## Rh4Pd (Immm)
PET-OMat-S (machine-learned potential) results
heat of formation: 0.0 eV/atom

## Ca2Pd9Sb4 (P-3m1), neutral vacant calcium site (VCa), simulation box of 45 atoms
r2SCAN results
avg. 1NN radial relaxation around the defect (+ outward, − inward): -0.261 angstrom
largest displacement of a host atom: 2.727 angstrom